V_O in amorphous In-Zn-O (In:Zn = 1:1 at. ratio), mean over samples | HSE06 (relaxed in HSE06) + transition-state theory with r2SCAN prefactors (remark: a learned potential made the glass; not checked against measurements) | log₁₀ Dq (cm² s⁻¹), q = +2, at 100 °C: -18.3 | log₁₀ Dq (cm² s⁻¹), q = +2, at 200 °C: -14.9 | log₁₀ Dq (cm² s⁻¹), q = +2, at 300 °C: -12.6 | log₁₀ Dq (cm² s⁻¹), q = +2, at 400 °C: -11.1
bixbyite Y2O3, vanadium substitutional on Y, Wyckoff position 24d, 6-fold coordinated by O, mean distance 2.28 Å, chemical potentials at the lowest formation energy: Δμ(V) = -0.05 eV, Δμ(Y) = -2.87 eV (referenced to the elements) | r2SCAN with HSE06 band edges (remark: not checked against measurements) | formation energy with the Fermi level at midgap: 1.00 eV